Simulation summary

Task: estimate the r2SCAN meta-GGA result for GaFe8NbTa2 in No. 156.
Answer: total DOS at the Fermi energy calculated with SOC 0.66 per eV per atom

Task: estimate the r2SCAN + spin-orbit coupling result for LiHfCoSn in F-43m.
Answer: spin splitting ΔE_VB 13 meV, VB spin-splitting coefficient α 0.13 eV Å, energy separation of the spin-split conduction bands 0.00 meV and spin-splitting coefficient α for conduction electrons 0.06 eV Å